Compound, Space group, Functional, Refractive index at long wavelengths, Electronic permittivity, Refractive index at 589 nm, Birefringence at long wavelengths, Birefringence at 589 nm, Abbe number
Cs3Bi2F9, P321, r2SCAN shifted to the HSE06 gap, 1.54, 2.36, 1.55, 0.010, 0.011, 42
LiLuSiO4, Pnma, r2SCAN shifted to the HSE06 gap, 1.72, 2.95, 1.73, 0.020, 0.021, 67